DFT results

FeRuPd2Ni4B4 (#38) by BEEF-vdW (remark: doubtful: it includes the strain energy of another functional's geometry) => ΔH_mix relative to FePdNi2B2 (Fmm2) and RuPdNi2B2 (Fmm2) 5.428 meV atom⁻¹